First-principles data

Within GGA-PBEsol, Y2Sc3In2N7 [R3m, No. 160] (-1% (0001) biaxial strain) is found to have a cell parameter a of 3.264 angstrom, a unit cell dimension c of 55.87 angstrom, a theoretical density of 6.187 g cm⁻³, a mean distance to the closest neighbouring atom of 2.282 angstrom, a d_min(In–first shell) of 2.313 angstrom and a longest In–neighbour distance in the first coordination sphere of 2.329 angstrom.

Within GGA-PBE, Fe2Ni [P-3m1, No. 164] (-2% (0001) biaxial strain) is found to have a cell parameter a of 2.471 angstrom, a unit cell dimension c of 6.339 angstrom, a theoretical density of 8.440 g cm⁻³, a mean distance to the closest neighbouring atom of 2.471 angstrom, a d_min(Ni–first shell) of 2.471 angstrom and a longest Ni–neighbour distance in the first coordination sphere of 2.523 angstrom.

DyCoB4 [Pbam, No. 55] was studied in GGA-PBE, where its cell parameter a equals 5.891 angstrom, its unit-cell edge length b equals 11.41 angstrom and its unit cell dimension c equals 3.381 angstrom.

Pd4Ge2Si3 [Amm2] was studied in r²SCAN, where its cell parameter a equals 3.135 angstrom, its unit-cell edge length b equals 10.44 angstrom, its unit cell dimension c equals 8.693 angstrom, its theoretical density equals 7.652 g cm⁻³ and its mean distance to the closest neighbouring atom equals 2.468 angstrom.

NbMoS3Se [P3m1, No. 156] (at a pressure of 3 GPa) was studied in r2SCAN+D3(BJ), where its cell parameter a equals 3.253 angstrom, its unit cell dimension c equals 23.91 angstrom, its theoretical density equals 5.519 g cm⁻³, its mean distance to the closest neighbouring atom equals 2.444 angstrom, its d_min(S–first shell) equals 2.402 angstrom and its longest S–neighbour distance in the first coordination sphere equals 2.449 angstrom.

Within GGA-PBEsol, Fe6CoPd [Amm2, No. 38] is found to have a cell parameter a of 4.017 angstrom, a unit-cell edge length b of 5.770 angstrom, a unit cell dimension c of 8.085 angstrom, a theoretical density of 8.868 g cm⁻³, a mean distance to the closest neighbouring atom of 2.445 angstrom and a d_min(Pd–first shell) of 2.477 angstrom.

ordered In0.25Ga0.375Al0.375N [Pm, No. 6] (-1% (100) biaxial strain) was studied in GGA-PBEsol, where its cell parameter a equals 7.763 angstrom, its unit-cell edge length b equals 3.197 angstrom, its unit cell dimension c equals 7.646 angstrom, its theoretical density equals 5.538 g cm⁻³, its mean distance to the closest neighbouring atom equals 1.930 angstrom and its d_min(In–first shell) equals 2.080 angstrom.

Mn11ZnO16 [C2, No. 5] was studied in PBE+U, where its cell parameter a equals 9.554 angstrom, its unit-cell edge length b equals 8.228 angstrom, its unit cell dimension c equals 8.318 angstrom and its conventional unit cell angle β equals 90.10 deg.